We ran ωB97X-D3(BJ) on gaseous SbH2(NiPr2)⁻ (doublet, anion of: (diisopropylamido)dihydridoantimony) (remark: the ion is at best metastable) and found that its highest Hirshfeld spin population on one lone H on the central Sb is 0.09 and its Hirshfeld spin population on the diisopropylamido ligand is 0.30.